Computed values

[rev-vdW-DF2] WCrO6 (space group P4/n), sheet, 2 layers (remark: doubtful): mean nearest-neighbor separation = 1.724 Å, distance between the outermost atomic planes = 16.97 Å, avg. interlayer spacing = 8.550 Å
[PBE] Ga2Al2SbAs3 (space group P3m1) (remark: doubtful: it includes the strain energy of another functional's geometry): GaAlSb2–GaAlAs2 mixing energy (P3m1 endmembers as reference) = 16.68 meV per atom